First-principles data

[DFT (r2SCAN)] InGaZnO4 (amorphous, quench rate = 270 K/ps), O atom (bonded to 2 In, 1 Ga and 1 Zn; 3.41 Å from the defect) at an O vacancy holding one H (charge +1; as H on metal; the missing O was bonded to 2 In and 2 Zn; nearest metals Zn at 1.8 Å, Zn at 1.8 Å, In at 2.6 Å, In at 2.7 Å and Ga at 2.8 Å) (remark: such values missed their lab check; a learned potential made the glass): NQCC C_Q for ¹⁷O = -2.01 MHz, η (EFG) = 0.67
[HSE06 on r2SCAN geometries] amorphous In-Ga-Zn oxide (In:Ga:Zn = 4:2:3), O atom (bonded to 3 In and 1 Zn; 3.63 Å from the defect) at interstitial H (charge -1; as H on metal; nearest metals In at 1.9 Å, Ga at 2.0 Å, Ga at 2.1 Å, Ga at 2.8 Å and Zn at 3.4 Å) (remark: such values missed their lab check; a learned potential made the glass; usually not the lowest form at this charge): NQCC C_Q for ¹⁷O = 1.44 MHz